Computed values

Task: estimate the counterpoise-corrected MP2/CBS with CCSD(T) correction for pairs result for (HF)2(HBr)(CH3OH)(CH3SH).
Answer: percentage of the interaction energy beyond two-body terms 32.8 % and energy required to remove the most loosely bound molecule 26.8 kJ mol⁻¹